Task: estimate the TM result for Hf3Se (space group Cmcm).
Answer: N(E) within ~0.4 eV of EF 0.656 states/eV per atom

Task: estimate the r²SCAN result for the FeSi2Ti2(100) surface (space group P4/mbm) (6.0-Å-thick slab) (remark: doubtful).
Answer: workfunction 4.0 eV

Q: What does PET-OMat-S (machine-learned potential) give for Sc2RuGeSi (space group C2/m)?
A: The bulk modulus is 114 GPa.

Task: estimate the GGA-PBEsol result for La at the Sr position (8-fold site) in In3Sr5 (space group Fmmm) (substituted fraction x = 1/20).
Answer: N(E) within ~0.4 eV of EF 1.105 states/eV per atom

Task: estimate the r²SCAN result for the InLu2Ni2(100) surface (space group P4/mbm) (7.2-Å-thick slab).
Answer: surface energy γ 1.5 J/m²

Task: estimate the GGA-PBEsol result for a neutral vacancy on the I sublattice in BiCa2I (space group R-3m) (28-site supercell, all Δμ = 0 relative to the elemental phases).
Answer: ΔEf 3.7 eV

Q: What does GGA-PBEsol give for IO2PbSb (space group Cmcm)?
A: The bulk modulus is 48 GPa.

Q: What does r2SCAN0 give for a neutral H interstitial defect in BaIrO6Pd (space group P312) (27-atom simulation cell)?
A: The calculated largest gap near EF is 2.256 eV, the calculated energy gap between occupied and unoccupied states is 2.256 eV, the net spin magnetisation per cell is 8 Bohr magnetons and the maximum local spin moment is 1.379 Bohr magnetons.

Task: estimate the r2SCAN+rVV10 result for Se at the O position (site 1 of 2) in CrF2O2 (space group P21/c) (substituted fraction x = 1/16) (remark: doubtful: a label or description may not fit the structure that was computed).
Answer: substitution energy 2.5 eV

Task: estimate the mBEEF result for CuPt2 (space group C2/m).
Answer: N(E) within ~0.4 eV of EF 0.814 states/eV per atom

Q: What does TM give for the (100) surface of LaRhPdP2 (space group P4/nmm) (8.4 Å film) (remark: doubtful: it includes the strain energy of another functional's geometry)?
A: The surface energy γ is 1.5 J/m².

Q: What does HSE give for the Co5Nb(100) surface (space group Cmmm) (5.3-Å-thick slab) (remark: doubtful: it includes the strain energy of another functional's geometry)?
A: The surface energy γ is 1.7 J/m².

Task: estimate the LDA result for the RhZn4Zr5(110) surface (space group P4/mmm) (9.4-Å-thick slab) (remark: doubtful: it includes the strain energy of another functional's geometry).
Answer: surface energy γ 2.1 J/m²

Q: What does GFN1-xTB (tight binding) give for Ga4NPAs2 (space group I-42m)?
A: The volume is 20 Å³ per atom.

Task: estimate the vdW-DF3-opt1 result for a (11-20) slab of In4NP3 (slab thickness of about 10 Å).
Answer: ionization potential 5.3 eV

Task: estimate the HSE result for Se at the P position in P4SiSnZn2 (space group I-4) (substituted fraction x = 1/16) (remark: doubtful: the run may have ended in a false, metastable or unconverged electronic or spin state).
Answer: calculated largest gap near EF 1.510 eV